Calculations on Hg2 S1 Se1(112̄0) surface (space group P3m1) (6.4 Å thick film) with PET-OMAD-S (machine-learned potential) yield a surface energy per unit area of 0.18 J m⁻².